Calculated properties

When monoclinic RuPd$_{5}$ [C2/m, #12] (+1.6% [100] uniaxial strain) is calculated with r2SCAN, the longest Pd bond length in the first coordination shell is 2.809 Å and the average Poisson strain is -0.521 %.

When CoPdNi4 [C2/m] (-1.5% uniaxial strain along [100]) is calculated with PBEsol, the longest Pd bond length in the first coordination shell is 2.547 Å and the average Poisson strain is 0.571 %.